Computed values

Compound & Symmetry & System & Functional & Remark & Result \\
\hline
MgCd3S4 & P-43m & V on Mg's site & r2SCAN+rVV10 with HSE06 band edges & - & (+2/+1) charge transition level above the VBM 0.31 eV; (+2/+1) charge transition level below the CBM 2.38 eV; (+1/0) charge transition level above the VBM 2.14 eV; (+1/0) charge transition level below the CBM 0.56 eV \\
thorium oxyselenide (ThOSe) & P4/nmm & native O interstitial (O$_{\mathrm{i}}$) & r2SCAN with HSE06 band edges & further charges may be stable & (0/-2) charge transition level above the VBM 1.58 eV; (0/-2) charge transition level below the CBM 0.03 eV \\
Bi$_{2}$CaBa$_{2}$ & Cmc2$_{1}$ & Co-for-Ca substitution (Co$_{\mathrm{Ca}}$) & r2SCAN+rVV10 with HSE06 band edges & - & (+1/0) charge transition level above the VBM 0.07 eV; (+1/0) charge transition level below the CBM 1.29 eV; (0/-1) charge transition level above the VBM 0.81 eV; (0/-1) charge transition level below the CBM 0.55 eV \\
Ba$_{2}$SiSe$_{4}$ & P2$_{1}$/m & Si vacancy defect (Vac$_{\mathrm{Si}}$) & HSE & - & (+2/+1) charge transition level above the VBM 0.65 eV; (+2/+1) charge transition level below the CBM 2.60 eV; (+1/0) charge transition level above the VBM 0.82 eV; (+1/0) charge transition level below the CBM 2.43 eV; (0/-2) charge transition level above the VBM 1.44 eV; (0/-2) charge transition level below the CBM 1.81 eV \\
Cs$_{3}$B$_{6}$H$_{12}$Se$_{4}$Br & P6$_{3}$mc & B antisite on the Se site (B$_{\mathrm{Se}}$), 6c (0.23, 0.77, 0.6) & r2SCAN with HSE06 band edges & - & (0/-1) charge transition level above the VBM 3.37 eV; (0/-1) charge transition level below the CBM 2.25 eV \\
Cd$_{7}$HgTe$_{8}$ & F$\bar{4}$3m & Te vacancy defect (Vac$_{\mathrm{Te}}$), 16e (0.87, 0.87, 0.87) & r2SCAN+rVV10 with HSE06 band edges & further charges may be stable & (+2/0) charge transition level above the VBM 0.49 eV; (+2/0) charge transition level below the CBM 0.79 eV \\
A-lanthana & - & Mo-for-La substitution (Mo$_{\mathrm{La}}$) & DD-RSH-CAM & - & (+1/-1) charge transition level above the VBM 4.52 eV; (+1/-1) charge transition level below the CBM 1.77 eV; (-1/-2) charge transition level above the VBM 4.62 eV; (-1/-2) charge transition level below the CBM 1.67 eV; (-2/-3) charge transition level above the VBM 6.26 eV; (-2/-3) charge transition level below the CBM 0.04 eV \\
AgTmSe$_{2}$ & P2$_{1}$2$_{1}$2$_{1}$ & native Ag interstitial (Ag$_{\mathrm{i}}$) & DD-RSH-CAM & 4f levels left out & (+1/0) charge transition level above the VBM 2.25 eV; (+1/0) charge transition level below the CBM 0.04 eV \\
CdCu$_{2}$GeSe$_{2}$S$_{2}$ & Fmm2 & N-for-S substitution (N$_{\mathrm{S}}$) & r2SCAN with HSE06 band edges & - & (0/-1) charge transition level above the VBM 0.05 eV; (0/-1) charge transition level below the CBM 1.17 eV \\
Sr$_{6}$YAlB$_{6}$O$_{18}$ & R$\bar{3}$ & Zr-for-Y substitution (Zr$_{\mathrm{Y}}$) & r2SCAN with HSE06 band edges & - & (+1/0) charge transition level above the VBM 5.29 eV; (+1/0) charge transition level below the CBM 1.53 eV; (0/-1) charge transition level above the VBM 5.97 eV; (0/-1) charge transition level below the CBM 0.85 eV; (-1/-2) charge transition level above the VBM 6.17 eV; (-1/-2) charge transition level below the CBM 0.65 eV \\
ZnGeAsP & Cc & Ge antisite on the Zn site (Ge$_{\mathrm{Zn}}$) & r2SCAN with HSE06 band edges & further charges may be stable & (+2/+1) charge transition level above the VBM 0.92 eV; (+2/+1) charge transition level below the CBM 0.68 eV; (+1/0) charge transition level above the VBM 1.19 eV; (+1/0) charge transition level below the CBM 0.42 eV \\
Cd2GeSiP4 & I-4 & P vacancy & r2SCAN with HSE06 band edges & - & (+1/0) charge transition level above the VBM 0.81 eV; (+1/0) charge transition level below the CBM 1.27 eV; (0/-1) charge transition level above the VBM 0.87 eV; (0/-1) charge transition level below the CBM 1.22 eV; (-1/-2) charge transition level above the VBM 1.90 eV; (-1/-2) charge transition level below the CBM 0.18 eV \\
wurtzite CdTe & P63mc & F on Te's site & DD-RSH-CAM & - & (+1/-1) charge transition level above the VBM 1.52 eV; (+1/-1) charge transition level below the CBM 0.51 eV \\
InScTe$_{3}$ & Cmc2$_{1}$ & F-for-Te substitution (F$_{\mathrm{Te}}$), 4a site at (0, 0.4, 0.69) & r2SCAN+rVV10 with HSE06 band edges & - & (+1/0) charge transition level above the VBM 0.20 eV; (+1/0) charge transition level below the CBM 0.95 eV; (0/-1) charge transition level above the VBM 0.47 eV; (0/-1) charge transition level below the CBM 0.69 eV \\
indium monotelluride (InTe) & R$\bar{3}$m & Sb-for-Te substitution (Sb$_{\mathrm{Te}}$) & r2SCAN+rVV10 with HSE06 band edges & - & (0/-1) charge transition level above the VBM 0.03 eV; (0/-1) charge transition level below the CBM 0.93 eV \\
beta-gallium(III) oxide & - & Fe-Sn pair (Fe$_{\mathrm{Ga}}$–Sn$_{\mathrm{Ga}}$) & PBE0 & - & (+1/0) charge transition level above the VBM 3.74 eV \\